Computed values

monoclinic HfO$_{2}$(001) after fluorination, with 7.6 F atoms/nm² in bridge sites, O atom (bonded to O and 2 Hf of the surface) of adsorbed atomic O, adsorbate coverage of 0.95 per nm²
functional: r2SCAN+rVV10
remark: one of several forms of this termination; the surface is metastable, as it has a lower form
bond length O-O (to the surface): 1.49 Å
shortest bond length O-Hf (to the surface): 2.07 Å
longest bond length O-Hf (to the surface): 2.24 Å
height above the adsorbate-free surface's top heavy atom: -0.2 Å

first intermediate in the aqueous cleavage of the Si-N bond of Si(NHSiH3)2F-NHSiH3 (a cluster model of silicon nitride) by HF with H3PO4, 3 further explicit waters, etchant at 1 mol/L, its parts already together, associative path; at this point: adduct
functional: ωB97M-V/SMD//B3LYP-D4
Si-N Wiberg bond order (bond to the leaving group): 0.79
intrinsic atomic orbital charge on the leaving N: -1.17 e